Task: estimate the DFT-PBEsol result for trigonal Ga2InAlSb4 in P3m1, #156 (2/2 superlattice).
Answer: mass per unit volume 5.273 g/cc, average distance from each atom to its closest neighbor 2.677 Å, a-axis lattice constant 4.391 Å, c-axis lattice parameter 28.98 Å, mean bond length at the In site for 4-fold coordination 2.773 Å and mean bond length at the Al site for 4-fold coordination 2.682 Å